gaseous RhHBrCl3 was studied in PW6B95-D3(BJ)//ωB97X-D3(BJ) (remark: the singlet is spin-contaminated, so the true gap may be twice this; a species has a lower, rearranged form), where its singlet energy relative to the triplet equals 4.9 kJ/mol. gaseous Mo(SiH3O)(acac)2(OH) (acac: acetylacetonate) was studied in PBE0-D3(BJ)//ωB97X-D3(BJ) (remark: the singlet is spin-contaminated, so the true gap may be twice this), where its singlet energy relative to the triplet equals 34.5 kJ/mol.